Q: What does r2SCAN give for tetragonal AlCa$_2$Zn in P4/mmm?
A: The interband ε$_2$ at 0.5 eV is 130, the interband ε$_2$ at 0.75 eV is 26, the interband ε$_2$ at 1 eV is 11, the interband ε$_2$ at 1.25 eV is 7.1, the interband ε$_2$ at 1.5 eV is 8.4 and the interband ε$_2$ at 2 eV is 13.

Q: What does r²SCAN+U give for monoclinic Ba$_2$F$_{10}$Ni$_3$ in C2/m?
A: The Néel point is 42 K, the mean-field transition temperature T$_{MF}$ is 104 K, the Curie–Weiss temperature is -76 K, the bandwidth of the spin-wave dispersion is 34 meV, the maximum magnon propagation speed is 5.2 km s⁻¹ and the slowest magnon speed is 3.3 km s⁻¹.

Q: What does r²SCAN shifted to the HSE06 gap give for AuNp(PO4)2 in P-1?
A: The index of refraction at 46° to the a-axis for a wavelength of 589 nm is 1.79, the refractive index (589 nm, 29° from c) is 1.95 and the n (λ = 589 nm, E at 28° to b) is 2.44.

Q: What does r2SCAN give for La5Ni5Cu2 in C2/m?
A: The interband ε$_2$ at 0.5 eV is 93, the interband ε$_2$ at 0.75 eV is 44, the interband ε$_2$ at 1 eV is 28, the interband ε$_2$ at 1.25 eV is 26, the interband ε$_2$ at 1.5 eV is 26 and the interband ε$_2$ at 2 eV is 22.